free-standing (110)-cut membrane of rutile-structured TiO2 (P42/mnm) comprising 6 cationic layers, 2×1 lateral cell (38 Å²), no adsorbates, 1 substitutional Al at Ti sites and 1 H_i, dopants in the subsurface cation layer
functional: PBEsol on r²SCAN+rVV10 geometries
remark: the same calculation in r2SCAN+rVV10 missed its lab check
E_seg (referenced to the film center, negative if favorable): -0.159 eV per Al

free-standing (111) slab of monoclinic (P21/c) ZrO2 with 6 cation layers, no surface passivation, Al incorporated on Zr sites of the uppermost cation layer, 2 per 49 Å² cell along with 1 oxygen vacancy
functional: one-shot HSE06 on r²SCAN+rVV10 orbitals and geometries
remark: the same calculation in r2SCAN+rVV10 missed its lab check
E_seg (referenced to the film center, negative if favorable): -0.887 eV per Al